{"compound": "RbMgAsO4·6H2O", "space_group": "Pmn21", "method": "r²SCAN and r²SCAN+rVV10", "remark": "has imaginary modes", "ε_inf": 2.33, "refractive index": 1.53, "double refraction": 0.001, "R (below E_g)": 0.043, "clamped-ion polarisability [Å³ per formula unit]": 17.7, "highest infrared-active longitudinal optical mode frequency [cm^-1]": 3559}
{"compound": "La4O4Se2S", "space_group": "Amm2", "method": "r²SCAN", "ε_inf": 6.50, "lattice contribution to the permittivity ε_latt": 17.5, "refractive index": 2.55, "double refraction": 0.850, "R (below E_g)": 0.191, "clamped-ion polarisability [Å³ per formula unit]": 35.2}
{"compound": "SrNiF4 (strontium nickel fluoride)", "space_group": "Cmc2_1", "method": "r²SCAN+U and HSE06", "ε_inf": 2.28, "lattice contribution to the permittivity ε_latt": 7.29, "refractive index": 1.51, "double refraction": 0.038, "R (below E_g)": 0.041, "clamped-ion polarisability [Å³ per formula unit]": 5.74}
{"compound": "MgNi2O4", "space_group": "I41/a", "method": "HSE", "ε_inf": 5.42, "refractive index": 2.33, "double refraction": 0.100, "R (below E_g)": 0.159, "clamped-ion polarisability [Å³ per formula unit]": 9.88}